Simulation summary

Formula & Space group & Method & Remark & Single-crystal elastic constant C44 [GPa] & ν$_{H}$ & v$_{L}$ (polycrystal) [km s⁻¹] & Aggregate shear-wave velocity V$_{S}$ [km s⁻¹] & Debye temperature from elastic constants [K] & measured \\
\hline
chalcopyrite ZnSnAs2 & I-42d & PBE & - & 39.96 & 0.262 & 4.233 & 2.405 & 267.9 & transverse speed of sound = 2.49 km/s, Debye temperature = 271 K (chalcopyrite, calorimetric, 0 K value, low-temperature specific heat) \\
MoWAl$_{6}$ & P4/mmm, No. 123 & EAM (force field) & doubtful: it relaxed to a cell whose proportions differ from the given one's by over 8% & 33.09 & 0.357 & 4.583 & 2.160 & 282.6 & - \\